We ran MS-PBEl on ZrNbB2 (C2) and found that its density of electronic states g(E) within roughly 0.4 eV on either side of the Fermi level is 0.399 states/eV per atom.

When Sb substituting for In in rock-salt InAs (Fm-3m) (1 in 27) is calculated with PBEsol (remark: doubtful), the density of electronic states g(E) within roughly 0.4 eV on either side of the Fermi level is 0.430 states/eV per atom.

When substitutional B on the C site (B_C) (next to 2 Sc and 4 Ta) in C2 Sc1 Ta1 (Pmmn) (25% B doping) is calculated with LDA, the density of electronic states g(E) within roughly 0.4 eV on either side of the Fermi level is 0.273 states/eV per atom.

When a neutral Rh-on-Ni antisite in Hf3Rh3Ni2B (P-62m) (27-atom cell) is calculated with HSE06, the density of electronic states g(E) within roughly 0.4 eV on either side of the Fermi level is 0.319 states/eV per atom.

When substitutional Pt on the Co site (Pt_Co) (14-fold site) in Al5 Co2 Rh1 Ru2 (P1) (1 of 6 replaced) is calculated with vdW-DF3-opt1, the density of electronic states g(E) within roughly 0.4 eV on either side of the Fermi level is 0.413 states/eV per atom.

We ran r2SCAN+D3(BJ)-ATM on D019 Ti3Sn (P63/mmc) and found that its density of electronic states g(E) within roughly 0.4 eV on either side of the Fermi level is 1.097 states/eV per atom.

We ran HISS on neutral O in an interstitial position (O_i) in In2 Ti9 Zn1 (P4/mmm) (supercell size: 24 atoms) and found that its density of electronic states g(E) within roughly 0.4 eV on either side of the Fermi level is 0.643 states/eV per atom.

When Co7 Ge6 Ti4 (Im-3m) is calculated with r2SCAN, the density of electronic states g(E) within roughly 0.4 eV on either side of the Fermi level is 0.742 states/eV per atom.

We ran WC on substitutional Pd on the Rh site (Pd_Rh) (site 3 of 3) in ordered W0.2Mo0.8Rh (P4/mmm) (20% Pd doping) and found that its density of electronic states g(E) within roughly 0.4 eV on either side of the Fermi level is 0.701 states/eV per atom.

When a neutral vanadium vacancy (Vac_V) (14-fold site) in B2 Ga1 V5 (I4/mcm) (supercell size: 32 atoms) is calculated with r2SCAN, the density of electronic states g(E) within roughly 0.4 eV on either side of the Fermi level is 0.540 states/eV per atom.

When Zn4Al3 (P63/m) is calculated with PBEsol, the density of electronic states g(E) within roughly 0.4 eV on either side of the Fermi level is 0.354 states/eV per atom.

We ran HSE06 on AlB2-type niobium diboride and found that its density of electronic states g(E) within roughly 0.4 eV on either side of the Fermi level is 0.289 states/eV per atom.

We ran r2SCAN+SOC on a neutral Y antisite on the Ru site (Y_Ru) (site 2 of 2) in Au1 Ru2 Y5 (Fmmm) (supercell size: 32 atoms) and found that its density of electronic states g(E) within roughly 0.4 eV on either side of the Fermi level is 0.855 states/eV per atom.

When a neutral Cu vacancy (V_Cu) (13-fold site) in Cu3 Ta1 (P4/mmm) (supercell size: 32 atoms) is calculated with r2SCAN+D3(BJ)-ATM+SOC, the density of electronic states g(E) within roughly 0.4 eV on either side of the Fermi level is 0.573 states/eV per atom.

We ran PBEsol+D3(BJ) on substitutional Al on the S site (Al_S) (3-fold site) in As1 S2 Sb2 (C2/m) (8.33% Al doping) and found that its density of electronic states g(E) within roughly 0.4 eV on either side of the Fermi level is 0.198 states/eV per atom.

When Hf1 S6 Sn1 Ta1 (P3m1) is calculated with r2SCAN+rVV10, the density of electronic states g(E) within roughly 0.4 eV on either side of the Fermi level is 0.229 states/eV per atom.